First-principles data

Crystal & Symmetry & Case & Method & Remark & Total spin moment m$_s$ of the cell [μB] & Maximum spin magnetic moment on a single atom [μB] \\
\hline
Ga$_4$SeS$_3$ & C2/m & lead dopant on a gallium site (site 4 of 4), substitution level 1/24 & rVV10 & doubtful: the moment doesn't fit the electron count, so bands are partly filled on this k-mesh & 0.746 & 0.098 \\
Al$_4$CO$_4$ & Cmc2$_1$ & tellurium dopant on an aluminum site (site 3 of 3), substitution level 1/24 & r2SCAN & - & 1 & 0.175 \\